Q: What does r2SCAN+U give for triclinic Ca4TiO5 (space group P1, no. 1)?
A: The V/N is 13.2 Å³/atom.

Q: What does r²SCAN give for the (001) surface of Fr2Nd2MgCdPo6 (space group Amm2) (remark: may be polar)?
A: The surface energy γ is 0.31 J m⁻².